{"compound": "LaCu2Ge2", "space_group": "I4/mmm, No. 139", "system": "(1 0 1) face, outermost layer a half-occupied layer of La, subsurface Cu", "method": "r²SCAN", "tensile surface stress averaged over directions [N/m]": 1.0}